Computed values

Compound, Method, Lattice thermal conductivity along the a axis at 300 K from the Boltzmann transport equation with r2SCAN [W/mK], "Lattice thermal conductivity along the b axis at 300 K (BTE, r2SCAN) [W/mK]", r2SCAN BTE lattice thermal conductivity along c at 300 K [W/mK], "MFP below which phonons contribute 50% of κ_lat at 300 K (r²SCAN, BTE) [nm]", Mean κ_lat at 300 K with no phonon–isotope scattering (r2SCAN phonon BTE) [W/mK], "Four-phonon scattering rate of heat-carrying phonons normalized to their total rate at 300 K (Boltzmann equation, r2SCAN functional) [%]"
CdI2-type SiS2, r2SCAN+rVV10, 35.53, 35.53, 2.90, 29.9, 24.99, 3.6